Calculated properties

crystal; space group; system; theory; result
MnVO3-II; -; (100) facet; r2SCAN+U; E_ads(CO) on a metal or metalloid ion -0.47 eV
ErV3O9; C2/c; (31-1) surface; r2SCAN+U; E_ads(CO) on a metal or metalloid ion -1.50 eV
Fe7 O16 Si4; P2_1/c; (001) facet, on: cation, u: Fe 5; r2SCAN+U with 5 eV on Fe; "E_ads(CO) on a metal or metalloid ion -0.80 eV; E_ads(H2O) on a metal or metalloid ion -1.34 eV; CO adsorption energy minus H2O adsorption energy on a metal/metalloid cation 0.54 eV"
Ca3V2O7; Cmc21; (010) surface; r2SCAN+U; E_ads(CO) on a metal or metalloid ion -0.28 eV
O4 Ti1 V2; P-1; (11-2) facet, on: cation; r2SCAN+U; "E_ads(CO) on a metal or metalloid ion -1.06 eV; E_ads(H2O) on a metal or metalloid ion -0.81 eV; CO adsorption energy minus H2O adsorption energy on a metal/metalloid cation -0.25 eV"
rhombohedral lanthanum iron oxide; R-3c; (10-14) facet; r2SCAN+U; E_ads(CO) on a metal or metalloid ion -0.32 eV
orthorhombic lutetium chromite; -; (121) facet; r2SCAN+U; E_ads(CO) on a metal or metalloid ion -0.84 eV
Lu1 O4 W1; P2/c; (010) facet; r2SCAN+U; E_ads(CO) on a metal or metalloid ion -0.38 eV